Q: What does HSE06-D3(BJ)//r²SCAN+rVV10 give for the reaction O-H* + Ru(EtCp)2 → O-Ru(EtCp)* + EtCpH (Ru(EtCp)2 = bis(ethylcyclopentadienyl)ruthenium) at a full inhibitor layer of butyltrihydroxysilane (bound by Si(nBu)(OH)3 + H* → SiC4H11O2* + H2O; 2.8 per nm²), less one molecule per cell, on amorphous SiO2 film surface with an areal OH density of 4.1/nm² (in-plane cell area 1.45 nm²) (remark: not checked against measurements; an unconfirmed saddle; one patch of a glass that a learned potential made; the slab has a lower form)?
A: The transition-state energy relative to the separated reactants is 1.27 eV and the Ea from the adsorbed state is 2.38 eV.